DFT results

Crystal; Space group; Method; Heat of formation [eV/atom]; measured
CdZn7Te8O32; C2; r2SCANh; -1.24; -
monoclinic AgHC2O2; P2_1/c; r2SCAN+rVV10; -0.54; -
rhombohedral InGeTe2; R-3m; r2SCAN+rVV10; -0.19; -
InRuO4; P21/c; r2SCAN+rVV10; -1.42; -
Al2Te2Se; Cc; DFT (r2SCAN); -0.70; -
tetragonal YSi2; -; DFT (r2SCAN); -0.56; -
orthorhombic Ca3Pd4As4; Immm; DFT (r2SCAN); -0.94; -
cubic La3In2Ga3O12; Ia-3d; r2SCANh; -2.73; -
tetragonal Tl2HgSnTe4; I-42m; r2SCAN+rVV10; -0.29; -
Gd5N; R-3m; r2SCAN+rVV10; -0.56; -
Ba2Ga3Ge; Pmm2; r2SCAN+rVV10; -0.64; -
Gd2TiO5; Pnma; r2SCAN+rVV10; -3.72; -
monoclinic Na2TiO3; C2/c; DFT (r2SCAN); -2.68; Na2TiO3 (cubic, Fm-3m): formation enthalpy -1552.7 kJ/mol (298 K)
triclinic Mg8HgCd15Se16S8; P1; HSEsol; -0.97; -
orthorhombic Fe5B6; Cmmm; DFT (r2SCAN); -0.19; -
La6Ir3Ag; P21/m; r2SCAN+rVV10; -0.60; -